crystal & case & functional & remark & result \\
\hline
gaseous YCl2(SH) & name: dichloro(sulfanyl)yttrium & G0W0@ωB97X-D3(BJ)//ωB97X-D3(BJ) & not checked against measurements & IE of occupied level 7, numbered from the top with degenerate levels merged 14.0 eV; IE of occupied level 8, numbered from the top with degenerate levels merged 21.8 eV; IE of occupied level 9, numbered from the top with degenerate levels merged 24.1 eV; IE of occupied level 10, numbered from the top with degenerate levels merged 34.0 eV \\
gaseous ZrCl4(PMe3) & name: tetrachloro(trimethylphosphine)zirconium & G0W0@ωB97X-D3(BJ)//ωB97X-D3(BJ) & not checked against measurements & IE of occupied level 7, numbered from the top with degenerate levels merged 12.8 eV; IE of occupied level 8, numbered from the top with degenerate levels merged 12.9 eV; IE of occupied level 9, numbered from the top with degenerate levels merged 13.2 eV; IE of occupied level 10, numbered from the top with degenerate levels merged 14.5 eV; IE of occupied level 11, numbered from the top with degenerate levels merged 15.0 eV; IE of occupied level 12, numbered from the top with degenerate levels merged 15.7 eV \\
gaseous Ti(OMe)3(SMe) & name: (methanethiolato)trimethoxotitanium & G0W0@ωB97X-D3(BJ)//ωB97X-D3(BJ) & not checked against measurements & IE of occupied level 7, numbered from the top with degenerate levels merged 12.2 eV; IE of occupied level 8, numbered from the top with degenerate levels merged 14.5 eV; IE of occupied level 9, numbered from the top with degenerate levels merged 15.3 eV; IE of occupied level 10, numbered from the top with degenerate levels merged 15.5 eV; IE of occupied level 11, numbered from the top with degenerate levels merged 15.7 eV; IE of occupied level 12, numbered from the top with degenerate levels merged 19.3 eV \\
gaseous SiCl(NMe2) & name: chloro(dimethylamido)silicon & G0W0@ωB97X-D3(BJ)//ωB97X-D3(BJ) & - & IE of occupied level 7, numbered from the top with degenerate levels merged 14.4 eV; IE of occupied level 8, numbered from the top with degenerate levels merged 15.0 eV; IE of occupied level 9, numbered from the top with degenerate levels merged 15.9 eV; IE of occupied level 10, numbered from the top with degenerate levels merged 16.2 eV; IE of occupied level 11, numbered from the top with degenerate levels merged 17.4 eV \\
gaseous BH3(OMe2) & name: (dimethyl ether)trihydridoboron & G0W0@ωB97X-D3(BJ)//ωB97X-D3(BJ) & - & IE of occupied level 7, numbered from the top with degenerate levels merged 15.6 eV; IE of occupied level 8, numbered from the top with degenerate levels merged 17.6 eV; IE of occupied level 9, numbered from the top with degenerate levels merged 17.7 eV; IE of occupied level 10, numbered from the top with degenerate levels merged 19.0 eV \\
gaseous IrCp(CNMe) & name: (cyclopentadienyl)(methyl isocyanide)iridium & G0W0@ωB97X-D3(BJ)//ωB97X-D3(BJ) & not checked against measurements; a ground state's spin is unsure & IE of occupied level 7, numbered from the top with degenerate levels merged 9.4 eV; IE of occupied level 8, numbered from the top with degenerate levels merged 9.9 eV; IE of occupied level 9, numbered from the top with degenerate levels merged 10.3 eV; IE of occupied level 10, numbered from the top with degenerate levels merged 12.4 eV; IE of occupied level 11, numbered from the top with degenerate levels merged 12.9 eV; IE of occupied level 12, numbered from the top with degenerate levels merged 13.1 eV \\
gaseous SnH2(vinyl) & name: dihydrido(vinyl)tin & G0W0@ωB97X-D3(BJ)//ωB97X-D3(BJ) & not checked against measurements & IE of occupied level 7, numbered from the top with degenerate levels merged 14.1 eV; IE of occupied level 8, numbered from the top with degenerate levels merged 15.4 eV; IE of occupied level 9, numbered from the top with degenerate levels merged 16.4 eV; IE of occupied level 10, numbered from the top with degenerate levels merged 16.7 eV; IE of occupied level 11, numbered from the top with degenerate levels merged 19.1 eV; IE of occupied level 12, numbered from the top with degenerate levels merged 24.3 eV \\
gaseous CF3SF5 & name: trifluoromethylsulfur pentafluoride & G0W0@ωB97X-D3(BJ)//ωB97X-D3(BJ) & - & IE of occupied level 7, numbered from the top with degenerate levels merged 19.4 eV \\
gaseous Ni(CO)2(OH2) & name: aquadicarbonylnickel & G0W0@ωB97X-D3(BJ)//ωB97X-D3(BJ) & not checked against measurements & IE of occupied level 7, numbered from the top with degenerate levels merged 14.3 eV; IE of occupied level 8, numbered from the top with degenerate levels merged 15.2 eV; IE of occupied level 9, numbered from the top with degenerate levels merged 15.2 eV; IE of occupied level 10, numbered from the top with degenerate levels merged 16.7 eV; IE of occupied level 11, numbered from the top with degenerate levels merged 18.3 eV; IE of occupied level 12, numbered from the top with degenerate levels merged 20.5 eV \\
gaseous HfF4(OMe2) & name: (dimethyl ether)tetrafluorohafnium & G0W0@ωB97X-D3(BJ)//ωB97X-D3(BJ) & not checked against measurements & IE of occupied level 7, numbered from the top with degenerate levels merged 15.5 eV; IE of occupied level 8, numbered from the top with degenerate levels merged 15.7 eV; IE of occupied level 9, numbered from the top with degenerate levels merged 15.7 eV; IE of occupied level 10, numbered from the top with degenerate levels merged 17.8 eV; IE of occupied level 11, numbered from the top with degenerate levels merged 17.8 eV; IE of occupied level 12, numbered from the top with degenerate levels merged 18.2 eV \\
gaseous GeHF2Cl & name: chlorodifluorogermane & G0W0@ωB97X-D3(BJ)//ωB97X-D3(BJ) & - & IE of occupied level 7, numbered from the top with degenerate levels merged 16.4 eV; IE of occupied level 8, numbered from the top with degenerate levels merged 16.8 eV; IE of occupied level 9, numbered from the top with degenerate levels merged 17.0 eV \\
gaseous Si(NH2)3 & name: triamidosilicon & G0W0@ωB97X-D3(BJ)//ωB97X-D3(BJ) & not checked against measurements & IE of occupied level 7, numbered from the top with degenerate levels merged 16.4 eV; IE of occupied level 8, numbered from the top with degenerate levels merged 16.7 eV; IE of occupied level 9, numbered from the top with degenerate levels merged 17.5 eV; IE of occupied level 10, numbered from the top with degenerate levels merged 26.3 eV; IE of occupied level 11, numbered from the top with degenerate levels merged 27.0 eV \\
gaseous Re(OH) & name: hydroxorhenium & G0W0@ωB97X-D3(BJ)//ωB97X-D3(BJ) & not checked against measurements & IE of occupied level 7, numbered from the top with degenerate levels merged 13.0 eV; IE of occupied level 8, numbered from the top with degenerate levels merged 13.4 eV; IE of occupied level 9, numbered from the top with degenerate levels merged 17.0 eV; IE of occupied level 10, numbered from the top with degenerate levels merged 30.8 eV \\
gaseous IrO4 & name: iridium tetroxide & G0W0@ωB97X-D3(BJ)//ωB97X-D3(BJ) & not checked against measurements & IE of occupied level 7, numbered from the top with degenerate levels merged 15.2 eV; IE of occupied level 8, numbered from the top with degenerate levels merged 17.3 eV; IE of occupied level 9, numbered from the top with degenerate levels merged 17.7 eV; IE of occupied level 10, numbered from the top with degenerate levels merged 18.0 eV; IE of occupied level 11, numbered from the top with degenerate levels merged 18.2 eV; IE of occupied level 12, numbered from the top with degenerate levels merged 30.6 eV \\
gaseous WOCl4(AsH3) & name: (arsine)tetrachlorooxotungsten & G0W0@ωB97X-D3(BJ)//ωB97X-D3(BJ) & not checked against measurements & IE of occupied level 7, numbered from the top with degenerate levels merged 14.0 eV; IE of occupied level 8, numbered from the top with degenerate levels merged 14.2 eV; IE of occupied level 9, numbered from the top with degenerate levels merged 14.6 eV; IE of occupied level 10, numbered from the top with degenerate levels merged 14.9 eV; IE of occupied level 11, numbered from the top with degenerate levels merged 14.9 eV; IE of occupied level 12, numbered from the top with degenerate levels merged 15.1 eV \\
gaseous TeH & name: tellurium monohydride & G0W0@ωB97X-D3(BJ)//ωB97X-D3(BJ) & not checked against measurements & IE of occupied level 7, numbered from the top with degenerate levels merged 20.7 eV \\
gaseous MoF2(NH2) & name: amidodifluoromolybdenum & G0W0@ωB97X-D3(BJ)//ωB97X-D3(BJ) & not checked against measurements & IE of occupied level 7, numbered from the top with degenerate levels merged 14.7 eV; IE of occupied level 8, numbered from the top with degenerate levels merged 15.1 eV; IE of occupied level 9, numbered from the top with degenerate levels merged 15.3 eV; IE of occupied level 10, numbered from the top with degenerate levels merged 15.6 eV; IE of occupied level 11, numbered from the top with degenerate levels merged 17.3 eV; IE of occupied level 12, numbered from the top with degenerate levels merged 26.9 eV \\
gaseous MoF4Cl2 & name: dichlorotetrafluoromolybdenum & G0W0@ωB97X-D3(BJ)//ωB97X-D3(BJ) & not checked against measurements & IE of occupied level 7, numbered from the top with degenerate levels merged 16.2 eV; IE of occupied level 8, numbered from the top with degenerate levels merged 16.2 eV; IE of occupied level 9, numbered from the top with degenerate levels merged 17.3 eV; IE of occupied level 10, numbered from the top with degenerate levels merged 18.2 eV; IE of occupied level 11, numbered from the top with degenerate levels merged 18.3 eV; IE of occupied level 12, numbered from the top with degenerate levels merged 19.1 eV \\
gaseous Ir(hfac)(cod) & name: (1,5-cyclooctadiene)(hexafluoroacetylacetonato)iridium & G0W0@ωB97X-D3(BJ)//ωB97X-D3(BJ) & not checked against measurements & IE of occupied level 7, numbered from the top with degenerate levels merged 11.5 eV; IE of occupied level 8, numbered from the top with degenerate levels merged 11.7 eV; IE of occupied level 9, numbered from the top with degenerate levels merged 12.5 eV; IE of occupied level 10, numbered from the top with degenerate levels merged 12.6 eV; IE of occupied level 11, numbered from the top with degenerate levels merged 12.9 eV; IE of occupied level 12, numbered from the top with degenerate levels merged 12.9 eV \\
gaseous GeCl2(NH3) & name: amminedichlorogermanium & G0W0@ωB97X-D3(BJ)//ωB97X-D3(BJ) & - & IE of occupied level 7, numbered from the top with degenerate levels merged 13.6 eV; IE of occupied level 8, numbered from the top with degenerate levels merged 17.1 eV; IE of occupied level 9, numbered from the top with degenerate levels merged 18.8 eV \\
gaseous CuCp2 & name: bis(cyclopentadienyl)copper & G0W0@ωB97X-D3(BJ)//ωB97X-D3(BJ) & not checked against measurements & IE of occupied level 7, numbered from the top with degenerate levels merged 10.7 eV; IE of occupied level 8, numbered from the top with degenerate levels merged 11.0 eV; IE of occupied level 9, numbered from the top with degenerate levels merged 11.2 eV; IE of occupied level 10, numbered from the top with degenerate levels merged 12.0 eV; IE of occupied level 11, numbered from the top with degenerate levels merged 12.6 eV; IE of occupied level 12, numbered from the top with degenerate levels merged 12.8 eV \\
gaseous TaFCl2 & name: dichlorofluorotantalum & G0W0@ωB97X-D3(BJ)//ωB97X-D3(BJ) & not checked against measurements; a ground state's spin is unsure; spin-contaminated & IE of occupied level 7, numbered from the top with degenerate levels merged 17.0 eV; IE of occupied level 8, numbered from the top with degenerate levels merged 25.4 eV; IE of occupied level 9, numbered from the top with degenerate levels merged 36.6 eV \\
gaseous TiCl(NH2) & name: amidochlorotitanium & G0W0@ωB97X-D3(BJ)//ωB97X-D3(BJ) & not checked against measurements & IE of occupied level 7, numbered from the top with degenerate levels merged 16.2 eV; IE of occupied level 8, numbered from the top with degenerate levels merged 23.5 eV; IE of occupied level 9, numbered from the top with degenerate levels merged 25.9 eV \\
gaseous SiH2(SMe) & name: dihydrido(methanethiolato)silicon & G0W0@ωB97X-D3(BJ)//ωB97X-D3(BJ) & not checked against measurements & IE of occupied level 7, numbered from the top with degenerate levels merged 13.4 eV; IE of occupied level 8, numbered from the top with degenerate levels merged 15.3 eV; IE of occupied level 9, numbered from the top with degenerate levels merged 16.8 eV; IE of occupied level 10, numbered from the top with degenerate levels merged 17.3 eV; IE of occupied level 11, numbered from the top with degenerate levels merged 21.0 eV; IE of occupied level 12, numbered from the top with degenerate levels merged 24.5 eV \\